DFT results

Q: What does scalar-relativistic Hartree-Fock give for an isolated pair of neutral Sc and W atoms (lowest electronic state found, relative to the separate atoms) (remark: not checked against measurements; lacks spin-orbit coupling, which matters here)?
A: The interaction potential at an internuclear distance of 1.6 Å is 10.79 eV, the interaction potential at an internuclear distance of 1.8 Å is 5.548 eV and the interaction potential at an internuclear distance of 2 Å is 3.447 eV.

Q: What does scalar-relativistic Hartree-Fock give for an isolated pair of neutral Co and Kr atoms (lowest electronic state found, relative to the separate atoms) (remark: not checked against measurements)?
A: The interaction potential at an internuclear distance of 0.25 Å is 9974.8 eV, the interaction potential at an internuclear distance of 0.3 Å is 6604.4 eV, the interaction potential at an internuclear distance of 0.35 Å is 4385.2 eV, the interaction potential at an internuclear distance of 0.4 Å is 3002.6 eV, the interaction potential at an internuclear distance of 0.45 Å is 2142.6 eV and the interaction potential at an internuclear distance of 0.5 Å is 1578.9 eV.

Q: What does scalar-relativistic PBE0 give for an isolated pair of neutral Kr and Os atoms (lowest electronic state found, relative to the separate atoms) (remark: not checked against measurements)?
A: The interaction potential at an internuclear distance of 0.35 Å is 9306.1 eV, the interaction potential at an internuclear distance of 0.4 Å is 6390.7 eV, the interaction potential at an internuclear distance of 0.45 Å is 4509.0 eV, the interaction potential at an internuclear distance of 0.5 Å is 3212.7 eV, the interaction potential at an internuclear distance of 0.6 Å is 1686.1 eV and the interaction potential at an internuclear distance of 0.7 Å is 957.1 eV.

Task: estimate the scalar-relativistic PBE0 result for an isolated pair of neutral Zn and Zr atoms (lowest electronic state found, relative to the separate atoms) (remark: not checked against measurements).
Answer: interaction potential at an internuclear distance of 2.2 Å 0.478 eV, interaction potential at an internuclear distance of 2.4 Å -0.231 eV and interaction potential at an internuclear distance of 2.6 Å -0.506 eV